Simulation summary

Within r2SCAN+rVV10, the reaction Hf(NMe2)4 → C8H23HfN4* + H* (by C-H scission; Hf(NMe2)4 = tetrakis(dimethylamido)hafnium) at a full inhibitor layer of chlorotrimethylsilane (bound by SiMe3Cl → SiC3H8Cl* + ½ H2; 1.9 per nm²), less one molecule per cell, on bare Ru(0001) (1.57 nm² cell) (remark: the inhibitors move aside, over an unknown barrier; the reference layer relaxed to a lower form) is found to have a reacting C-H distance at the transition state of 1.53 Å, a reacting H-Ru distance at the transition state of 1.65 Å and a reacting C-Ru distance at the transition state of 2.28 Å.
Within r2SCAN+rVV10, the reaction Hf(NMe2)4 → C8H23HfN4* + H* (by C-H scission; Hf(NMe2)4 = tetrakis(dimethylamido)hafnium) at a full inhibitor layer of diethyl sulfide (bound by Et2S → C2H5S* + C2H5*; 2.7 per nm²) on clean tungsten (110) surface (in-plane cell area 1.48 nm²) (remark: the inhibitors move aside, over an unknown barrier) is found to have a reacting C-H distance at the transition state of 1.62 Å, a reacting H-W distance at the transition state of 1.85 Å and a reacting C-W distance at the transition state of 2.54 Å.